Computed values

Neutral antisite S on the Se sublattice (site 1 of 2) in Cd₄SSe₂Te in Pma2, No. 28 (32-atom cell, chemical potentials of the pure elements) was studied in HSE, where its energy of formation equals 0.0 eV.
Within GGA-PBEsol, neutral antisite Mo on the Al sublattice (site 2 of 4) in WMoCuAl₉ in P312, No. 149 (36-atom cell, chemical potentials of the pure elements) is found to have an energy of formation of -0.2 eV.
A neutral Ba interstitial in cubic BaSnO3 in Pm-3m (40-atom cell, from the pure elements) was studied in HSE (remark: doubtful: it includes the strain energy of another functional's geometry), where its energy of formation equals 10.4 eV.
A neutral H interstitial defect in AuSn₂Sb in R3̄m, No. 166 (28-atom cell, chemical potentials of the pure elements) was studied in PET-OMat-S (machine-learned potential), where its energy of formation equals 0.9 eV.
A neutral Ca vacancy (site 3 of 6) in SrCa3Zn in Cm (30-atom cell, from the pure elements) was studied in GGA-PBEsol, where its energy of formation equals 1.0 eV.
A neutral Cu vacancy (next to 2 Au and 10 Cu) in AuCu5 in P-62m (36-atom cell, Cu-rich) was studied in GGA-PBEsol (remark: doubtful), where its energy of formation equals 1.0 eV.
Within r2SCAN+rVV10, a neutral O monovacancy (next to 2 Fe) in Ba₃Fe₂PbO₉ in P3̄m1, No. 164 (30-atom cell, chemical potentials of the pure elements) (remark: doubtful: it includes the strain energy of another functional's geometry) is found to have an energy of formation of 1.5 eV.
Within GGA-PBEsol, a neutral Si monovacancy (site 4 of 10) in ordered Ge₀.₅Si₆.₅C in Cm, No. 8 (32-atom cell, chemical potentials of the pure elements) (remark: doubtful: a label or description may not fit the structure that was computed) is found to have an energy of formation of 1.2 eV.
Within PET-OMAD-S (machine-learned potential), a neutral Se monovacancy in BaAg₂InSe₄ in I4̄2m, No. 121 (32-atom cell, chemical potentials of the pure elements) is found to have an energy of formation of 1.1 eV.
A neutral Cd monovacancy (site 2 of 2) in CdSbO₃ in R3, No. 146 (30-atom cell, chemical potentials of the pure elements) was studied in r²SCAN, where its energy of formation equals 1.5 eV.
A neutral O interstitial defect in Zr₇TaC₄N₄ in Pm, No. 6 (32-atom cell, chemical potentials of the pure elements) was studied in TM (remark: doubtful: it includes the strain energy of another functional's geometry), where its energy of formation equals -0.4 eV.
Within GGA-PBEsol, a neutral Na monovacancy in RbNa₂Cu₃P₂ in R3̄m, No. 166 (32-atom cell, chemical potentials of the pure elements) is found to have an energy of formation of 1.6 eV.
Within DFT-LDA, a neutral Hg-on-Cd antisite (site 1 of 2) in Cd2HgZn3Se6 in Cm (36-atom cell, from the pure elements) (remark: doubtful: it includes the strain energy of another functional's geometry) is found to have an energy of formation of 0.7 eV.
Neutral antisite Si on the C sublattice in GeSi₃C in R3̄m, No. 166 (40-atom cell, chemical potentials of the pure elements) was studied in r2SCAN+SOC, where its energy of formation equals -1.9 eV.
Neutral antisite Sc on the Al sublattice in L12 ScAl₃ in Pm3̄m, No. 221 (32-atom supercell, Sc-rich conditions) was studied in GGA-PBEsol, where its energy of formation equals 0.0 eV.
A neutral In monovacancy (site 3 of 4) in ordered InP₀.₈₇₅As₀.₁₂₅ in Pmmm, No. 47 (32-atom cell, chemical potentials of the pure elements) was studied in OFR2 (remark: doubtful: it includes the strain energy of another functional's geometry), where its energy of formation equals 2.2 eV.